Simulation summary

reaction Ru(cymene)(chd)* → Ru(cyclo[CH2CHCHCHCHCH])(cymene)* + H* on Ru(0001) precovered with 5.0 H per nm², 1.59 nm² cell, chd: 1,3-cyclohexadiene, cymene: p-cymene | optB88-vdW//rev-vdW-DF2 (remark: the same calculation in rev-vdW-DF2 missed its lab check on clean surfaces' barriers; the search may have missed a lower arrangement of the layer) | activation barrier relative to the adsorbed reactant 0.76 eV | ΔETS relative to the clean surface (gas-phase reference for both) 0.11 eV
AlBr* dissociation to Al* and Br* on the Mo(111) surface | optB88-vdW//rev-vdW-DF2 (remark: the same calculation in rev-vdW-DF2 missed its lab check) | activation barrier relative to the adsorbed reactant 0.06 eV | saddle-point energy with respect to the gaseous reactant -3.46 eV